Calculated properties

We ran r²SCAN+rVV10 on anatase TiO2 co-doped with 1 Mg substituting for Ti and 2 interstitial H per 8 formula units (stress-free, lowest-energy arrangement identified) (remark: this method missed its lab check; these methods wrongly put other TiO2 phases below rutile) and found that its relative energy (rutile = 0) is 30.2 meV per formula unit.
When the reaction [C4H9O3P]H* + Ru(EtCp)2 → [C4H9O3P]Ru(EtCp)* + EtCpH (Ru(EtCp)2 = bis(ethylcyclopentadienyl)ruthenium) at a full inhibitor layer of butylphosphonic acid (bound by BuPO3H2 + OH* → PC4H10O3* + H2O; 3.3 per nm²), less one molecule per cell, on amorphous HfO2 with 6.7×10¹⁴ OH/cm² (1.19 nm² supercell) is calculated with HSE06-D3(BJ)//r²SCAN+rVV10 (remark: not checked against measurements; one patch of a glass that a learned potential made), the reaction energy to the adsorbed products, relative to the separated reactants is 0.87 eV and the reaction energy to the fully separated products, referenced to the separated reactants is 1.45 eV.
When the first intermediate in the aqueous cleavage of the Si-C bond of SiF3-CH(SiH3)2 (a cluster model of SiC or SiCO) by OH⁻ (3 further explicit waters, etchant at 1 mol/L, associative path; at this point: adduct) is calculated with B3LYP-D4/C-PCM, the Si–C(leaving group) distance is 1.876 Å, the Si–O distance to the incoming group is 1.684 Å and the bond angle between the newly attached and departing groups is 122 degrees.
We ran LAK with a full core hole on r²SCAN geometries on an O atom (neighbours In at 2.04 Å (which has 5 O), In at 2.24 Å (5 O), In at 2.26 Å (6 O), In at 2.29 Å (7 O); 2.7 Å from the defect) at an O vacancy (charge 0; the missing O was bonded to 4 In; nearest metals In at 1.6 Å, In at 1.8 Å, In at 2.4 Å, In at 2.5 Å and In at 3.7 Å) in amorphous In2O3 (1 eV smearing, energy calibration from the experimental ZnO peak position) (remark: such values missed their lab check; a learned potential made the glass) and found that its oxygen K-edge photoabsorption onset (defined by σ reaching 0.25 Mb) is 531.01 eV, its centroid energy of the O K-edge absorption spectrum between 528 and 548 eV is 538.40 eV, its O K-edge NEXAFS peak position (1st of 4) is 533.4 eV, its energy of the 2nd of 4 maxima in the oxygen K-edge X-ray absorption spectrum is 538.0 eV, its O K-edge photoabsorption peak location (no. 3 of 4) is 540.1 eV and its position of the 4th of 4 absorption peaks at the O K edge is 545.4 eV.
When the reaction CH3(g) + H* → CH4(g) (abstraction by a radical) at a surface Si atom on 4H-SiC(11-20) covered with H (1.07 nm² surface cell) is calculated with r²SCAN+rVV10, the d(C–H) at the TS (bond formed) is 1.65 Å, the TS bond length of the Si–H bond that is cleaved is 1.60 Å and the lower bound on ν‡ (imaginary mode, absolute value) is 760 1/cm.
When an O atom (bonded to 1 In and 2 Zn at 1.88 to 2.10 Å) in In-Zn-O in the amorphous phase (In:Zn at. ratio 2:1) (defect-free, melt-quenched sample 1) is calculated with r²SCAN with semicore states (remark: such values missed their lab check; a learned potential made the glass), the nuclear quadrupole coupling constant C_Q of ¹⁷O is 4.15 MHz.
When O-deficient, Gd-doped monoclinic ZrO2 (P21/c), 12.5% of cation sites holding Gd and 3.12% of O sites empty for charge neutrality (εxx = εyy = 0% referred to the polar phase's (001) plane, this phase's own lowest-energy orientation, one SQS realization, Zr28Gd4O62) is calculated with r²SCAN+rVV10, the volume per cation is 35.66 Å^3 and the half the trace of the in-plane stress tensor (tensile positive) is -0.8 GPa.
When an H atom (of a hydroxyl; nearest O at 0.964 and 2.29 Å; its O has Ga at 2.06 Å (which has 5 O), Zn at 2.14 Å (5 O), In at 2.17 Å (6 O)) at interstitial H (charge +1; as a hydroxyl; nearest metals Ga at 2.3 Å, In at 2.5 Å, Ga at 2.5 Å, Zn at 2.6 Å and Ga at 2.7 Å) in a-InGaZnO4 obtained at a quenching rate of 270 K ps⁻¹ is calculated with r²SCAN (remark: such values missed their lab check, which had only other elements; a learned potential made the glass), the C_Q(²H) is 0.306 MHz and the quadrupolar asymmetry parameter ηQ is 0.05.
When the gas-phase dissociation W(iPr)Cl5⁺ (rearranged) → WCl5 + iPr⁺ is calculated with ωB97M-V//ωB97X-D3(BJ) (remark: not checked against measurements), the D(0 K) is 0.98 eV.
When a H_i center in cubic Ni3Si (Pm-3m) (most favorable position, H 6-fold coordinated by Ni) is calculated with r²SCAN, the minimum H-Ni distance is 1.76 Å and the shortest distance from H to any Ni site of the undistorted host lattice is 1.73 Å.
When gaseous Ru(CO)4(PMe3) (name: tetracarbonyl(trimethylphosphine)ruthenium) is calculated with binary-encounter-Bethe (BEB) theory on Hartree-Fock orbitals with an ωB97M-V threshold (remark: not checked against measurements; Hartree-Fock's electronic state may differ from DFT's), the electron collisional ionisation rate coefficient in a Maxwellian plasma with kT_e = 2 eV is 1e-15 m³/s, the electron collisional ionisation rate coefficient in a Maxwellian plasma with kT_e = 3 eV is 6e-15 m³/s, the electron collisional ionisation rate coefficient in a Maxwellian plasma with kT_e = 5 eV is 3.3e-14 m³/s and the electron collisional ionisation rate coefficient in a Maxwellian plasma with kT_e = 10 eV is 1.7e-13 m³/s.
We ran RPBE ΔSCF on r²SCAN+rVV10 geometries on a C atom (bonded to 3 H and C; one of 3 alike) of intact adsorbed GaEt3 on bare, unpassivated NiSi(010) (space group No. 62, Pnma setting, b shortest) (surface concentration Γ = 0.89 nm⁻²) (remark: not checked against measurements; the thin slab distorts; the surface is metastable, as it has a lower form; partly dissociated, with a bond stretched by over 18%; at best metastable, as a reacted form is lower) and found that its ΔBE (C 1s, adsorbate-free surface WF added) vs. C bonded to 3 H and C in TEGa gas is -1.57 eV.
We ran r²SCAN+rVV10 on 6-atom Al cluster supported on α-cristobalite SiO2(101) with a single-silanol density of 4.9 nm⁻² (most stable flat-lying geometry) (remark: the flat form isn't level) and found that its shortest Al-Al distance in the cluster is 2.46 Å, its minimum distance to surface O atoms is 2.02 Å, its net spin magnetization of the cluster by Hirshfeld partitioning is 0.1 Bohr magnetons and its adhesion energy from a single-point free-cluster reference at the supported geometry (positive if bound) is 1.52 eV.
When a near-interface N dangling bond with three Ga back bonds for Si3N4 on polar-oriented GaN (0.8 Å into the GaN from interface 2, the N face, (000-1), of GaN against Si3N4, total charge 0, reaction: N• + H2 → N-H + H) is calculated with r²SCAN+rVV10 (remark: one path at one site in one model; the released atom ends up bonded, not free; not checked against measurements), the energy at the top of the minimum-energy path relative to the unreacted neutral dangling bond and isolated H2 is 0.46 eV and the asymptotic reaction energy (separated reactants to separated products) is -0.21 eV.
When a regular Al-O bond near the interface of amorphous Al2O3 on amorphous In3GaZn2O8 (2.8 Å into the amorphous Al2O3 from interface 2, total charge 0, reaction: Al-O + H2 → Al-H + H-O) is calculated with HISS (remark: one path at one site in one model; not checked against measurements), the forward reaction barrier is 0.58 eV.
When an Al atom (bonded to 4 O at 1.68 to 1.89 Å; 1.9 Å from the defect's centre; 0.9 Å into the amorphous Al2O3 from the interface) at an O vacancy (charge +2; 1.2 Å into the amorphous Al2O3 from the interface) in a stack of all-amorphous Al2O3-on-SiO2 stack is calculated with r²SCAN ΔSCF on HSE06 geometries (remark: atoms' shifts narrowly missed their lab check; one small model of the interface; includes a wider rearrangement of the stack; the frozen core made Al's shifts 12% off in test molecules), the Al 2p binding energy shift relative to the average inside the defect-free amorphous Al2O3 is 2.20 eV.
We ran r²SCAN+rVV10 on a single H atom on hydroxylated monoclinic-phase ZrO2(001) with a bridging OH density of 7.5 nm⁻² (at an adsorbate coverage of 0.93 per square nanometre) and found that its energy cost of deforming the surface to its adsorbed geometry is 1.32 eV, its interaction energy between the deformed adsorbate and the deformed surface is -2.19 eV, its E_ads,nl (nonlocal dispersion part of the adsorption energy) is -0.07 eV, its change in vibrational zero-point energy (ZPE) due to adsorption is 0.30 eV and its top harmonic vibrational wavenumber of the adsorbate is 3718 1/cm.
We ran RPBE on a single Ta atom adsorbed at an A-type, square-microfaceted step of Co(0001) (remark: the same calculation in r2SCAN+rVV10 missed its lab check on barriers) and found that its migration barrier on the upper terrace, by hopping is 0.253 eV, its barrier to adatom hopping along the ascending step edge, on the lower terrace side is 0.425 eV, its hopping barrier for interlayer transport down the step, measured from the upper-edge site is 1.056 eV, its ESB for a descending hop (descent transition state relative to terrace transition state) is 1.131 eV, its activation energy for step descent via the exchange mechanism, starting at the upper edge is 0.153 eV and its Ehrlich-Schwoebel (ES) barrier, exchange mechanism, as descent saddle minus terrace saddle is 0.228 eV.
We ran PBEsol ΔSCF on r²SCAN+rVV10 geometries on a Co atom (bonded to 3 C and N, and to Al of the surface) of intact adsorbed Co(CO)3(NO) on clean NiAl(110) slab (surface concentration Γ = 1.08 nm⁻²) (remark: not checked against measurements; less sure for a transition metal in a compound) and found that its Co 2p3/2 binding energy plus the adsorbate-free surface's work function, minus the 2p3/2 binding energy of Co bonded to N and 3 C in gas-phase Co(CO)3(NO) is -3.19 eV.
When the tetragonal P42/nmc phase of Hf0.5Zr0.5O2 with Y (12.5% of cation sites) and Ce (6.25% of cation sites), charge-balanced by vacancies on 3.12% of the O sublattice (stress-free, Hf13Zr13Y4Ce2O62 SQS supercell, one configuration) is calculated with r²SCAN+rVV10 (remark: the tetragonal cell is distorted, and is tetragonal only on average; nearer to cubic than to tetragonal), the effective CN of Y is 7.7, the average bond length of Y is 2.320 Å, the effective CN of Hf is 6.7, the average bond length of Hf is 2.133 Å, the effective CN of Zr is 7.0 and the average bond length of Zr is 2.168 Å.
We ran PBE0-D3(BJ)/SMD//B3LYP-D4 on the Si–Si bond-breaking reaction between liquid water and an edge SiHF-Si unit of the H-saturated Si10 cage representing a silicon (100) facet (associative mechanism, in pure water, 3 extra water molecules treated explicitly) (remark: this method missed its lab check) and found that its reactant-complex free energy at 25 °C, referenced to the free reactants is 28.1 kJ mol⁻¹, its relative Gibbs free energy of TS1 (Si-O bond forming and 2 H transfers, 25 °C, separated reactants set to zero) is 65.4 kJ mol⁻¹, its G(first intermediate, adduct) − G(separated reactants) at 25 °C is 56.7 kJ mol⁻¹, its ΔG‡ of TS2 (Si–Si scission, 25 °C) measured from the separated reactants is 74.4 kJ mol⁻¹, its ΔG(IM2) relative to isolated reactants (bond cleaved, new group on central atom, T = 25 °C) is 63.4 kJ mol⁻¹ and its Gibbs free energy of TS3 (2 H transfers) relative to the separated reactants at 25 °C is 65.2 kJ mol⁻¹.
When an isolated [111] nanowire with a diameter of 0.94 nm, made of cubic W (Im-3m) (12-atom repeat unit) is calculated with RPBE on rescaled r²SCAN geometries, the electronic density of states at the Fermi energy, N(EF) is 1.02 states/(eV atom).
We ran r²SCAN+rVV10//rev-vdW-DF2 on the splitting of an AlBr adsorbate into aluminum and bromine adatoms on the Al3Ta(110) face terminated by its aluminum layer (remark: this method puts whole depositions too far uphill; the surface itself rearranges) and found that its reaction energy with each species adsorbed separately is -0.31 eV.
When B_Ge–N_Ge in Ge-I (at the measured lattice, charge 0, atom: B with 3 Ge at 2.07 to 2.08 Å, part of the defect) is calculated with r²SCAN, the net Bader charge on B in the ground state is -0.25 e.
We ran HSE06 ΔSCF on r²SCAN geometries on a Zn atom (neighbours O at 1.93, 1.94, 1.95 and 2.09 Å; nearest metal Zn at 2.68 Å; 3.91 Å from the defect) at interstitial H (charge +1; as a hydroxyl; nearest metals Zn at 2.4 Å, Zn at 2.5 Å, Zn at 2.6 Å, Zn at 2.6 Å and Zn at 2.7 Å) in In-Zn-O in the amorphous phase (In:Zn at. ratio 1:5) (remark: not checked against measurements; a learned potential made the glass; includes a lasting rearrangement of the glass; without the cell's charged background, about 0.2 eV higher per unit of positive charge) and found that its zinc 2p core-level binding energy minus its mean value in the film without defects is -0.10 eV.
We ran r²SCAN on N_O in amorphous Ga-Zn oxide (Ga:Zn = 1:2) (former O site (4 × Zn, originally 1.90, 1.92, 1.95, 2.04 Å), EF at CB edge, vs. 1/2 N2 and 1/2 O2) (remark: a learned potential made the glass; not checked against measurements, and a related check on crystals missed; one site in one model) and found that its E^f (q = +1) is 6.14 eV and its E^f (q = -1) is 3.90 eV.
When the reaction SiSiSi* → Si2* + Si* on Ru(0001) is calculated with harmonic transition-state theory on optB88-vdW//rev-vdW-DF2 (remark: the same calculation in rev-vdW-DF2 missed its lab check on barriers; an adsorbate's atoms are at most weakly bonded to each other), the log₁₀ of the forward rate constant kf (s⁻¹) at 200 °C is 10.6, the log₁₀ of the forward rate constant kf (s⁻¹) at 300 °C is 10.9, the log₁₀ of the forward rate constant kf (s⁻¹) at 400 °C is 11.1 and the log10 of the reverse rate constant in s⁻¹ at 300 °C, per site at unit coverages is 10.5.
When the reaction C5H7O2* + H2O → Hacac + OH* at a full inhibitor layer of acetylacetone (enol) (bound by Hacac → C5H7O2* + ½ H2; 3.4 per nm²) on TiN (100), bare (1.78 nm² supercell) is calculated with rev-vdW-DF2//r²SCAN+rVV10 (remark: r2SCAN+rVV10 missed its lab check on layers' densities and losses), the reaction energy to the adsorbed products, relative to the separated reactants is -0.11 eV, the reaction energy to the fully separated products, referenced to the separated reactants is 0.70 eV and the energy cost of desorbing the volatile by-product is 0.82 eV.
When the loss of OH from SnF(OH)3 to give SnF(OH)2 in the gas phase is calculated with r²SCAN-D4//ωB97X-D3(BJ) (remark: not checked against measurements), the energy required to break the bond at T = 0 K is 3.50 eV.
When cyclo[CH2CH2CHCHCH]* dissociation to CpH* and H* over Hf/N-terminated HfN(100) is calculated with rev-vdW-DF2 (remark: the program warned about an electronic state), the r(C···H) of the scissile bond in the transition structure is 1.87 Å, the rigid-slab imaginary frequency at the first-order saddle point, given as a positive number is 489 1/cm, the q_ads(TS), net Bader charge is -0.76 e and the E_ZPE(TS) − E_ZPE(IS) is -0.16 eV.
We ran r²SCAN+rVV10 on wurtzite Al0.75Sc0.25N with As on 8.33% of the anion sites (stress-free, one quasi-random Al36Sc12N44As4 cell, single domain) (remark: this method missed its lab check) and found that its d33 is 12.9 pm/V, its d31 is -4.4 pm/V, its d15 is -2.2 pm/V and its effective thin-film piezoelectric constant d33,f, clamped in plane, along c is 8.99 pm/V.
We ran B2GP-PLYP-D3(BJ)//ωB97X-D3(BJ) on HfF3(PH3)⁺ formation from gas-phase HfF4(PH3) (e⁻ + HfF4(PH3) → HfF3(PH3)⁺ + F + 2e⁻) (remark: not checked against measurements) and found that its Eth (thermochemical, 0 K) is 13.00 eV.